First-principles data

We ran r²SCAN on Ba$_5$La$_3$Ga$_4$O$_{16}$ (P1, no. 1) and found that its heat of formation is -2.83 eV per atom.
When CaAc$_2$TcO$_6$ (P2$_1$/c, no. 14) is calculated with r²SCAN, the paramagnetic Curie–Weiss temperature is -58 K.
We ran r²SCAN on MoNi$_2$Si$_2$ (P4/mbm, no. 127) and found that its magnitude of e²qQ/h at the Ni site is 7.06 MHz, its frequency of the uppermost Ni NQR line is 3.71 MHz, its principal component of the electric field gradient at the silicon site is 2.38 ×10²¹ V/m² and its EFG asymmetry (Si) is 0.54.
When TlErSe$_2$ (R$\bar{3}$m, no. 166) is calculated with r²SCAN+rVV10, the splitting of the top two valence bands is 0.99 eV.
When Pd$_7$Cu$_4$Sn (P$\bar{3}$m1, no. 164) is calculated with r²SCAN, the PDOS(E$_F$) of palladium 4d orbitals per eV per atom of Pd is 0.32, the PDOS(E$_F$) of copper 3d orbitals per eV per atom of Cu is 0.14, the PDOS(E$_F$) of tin 5s orbitals per eV per atom of Sn is 0.085 and the PDOS(E$_F$) of tin 5p orbitals per eV per atom of Sn is 0.41.
We ran r²SCAN+rVV10 on C$_{22}$H$_{28}$N$_2$O$_6$ (P$\bar{1}$, no. 2) and found that its average Bader volume per C atom is 10.2 Å3, its average Bader volume per H atom is 5.4 Å3, its average Bader volume per O atom is 15.9 Å3 and its average Bader volume per N atom is 12.9 Å3.
We ran r²SCAN on Rb2NaHgF6 (I4/mmm) and found that its onset of opposite-spin states below the top of the valence band is 0.23 eV and its opposite-spin CBM relative to the overall CBM is 4.06 eV.
When AgSb$_2$Te$_3$ (Immm, no. 71) is calculated with r²SCAN+rVV10, the D(E$_F$) with spin-orbit interaction is 0.39 per eV per atom.
We ran r²SCAN on Cu$_2$(PO$_4$)F (C2/c, no. 15) and found that its m$_e$* is 24.00 mₑ.
We ran r²SCAN on NbWMo$_2$ (Fm$\bar{3}$m, no. 225) and found that its unscreened intraband plasma energy is 7.52 eV, its lowest volume plasmon energy E$_p$ is 10.95 eV, its −ε$_1$/ε$_2$ at 633 nm is 0.14, its solar absorptance of an opaque sample is 35 %, its T$_{lum}$ (film thickness 10 nm) is 19 % and its average imaginary part of the interband relative permittivity (800–2500 nm) is 35.
We ran r²SCAN on Tb$_2$O$_2$Se (P$\bar{3}$m1, no. 164) and found that its principal component of the electric field gradient at the oxygen site is -1.84 ×10²¹ V/m², its EFG asymmetry (O) is 0.00, its magnitude of e²qQ/h at the O site is 1.14 MHz, its frequency of the uppermost O NQR line is 0.342 MHz, its principal component of the electric field gradient at the selenium site is 6.01 ×10²¹ V/m² and its EFG asymmetry (Se) is 0.00.
We ran r²SCAN on LaAuSn (P63mc) and found that its −ε$_1$/ε$_2$ at 633 nm is 0.33, its solar absorptance of an opaque sample is 45 %, its T$_{lum}$ (film thickness 10 nm) is 27 %, its spectral width of the hyperbolic regime is 0.00 eV and its average imaginary part of the interband relative permittivity (800–2500 nm) is 20.